DFT-r2SCAN run on ordered BaAg₂Sn₁.₅Ge₀.₅ (space group P4̄m2, no. 115) finished: average volume per atom = 26.1 Å³ per atom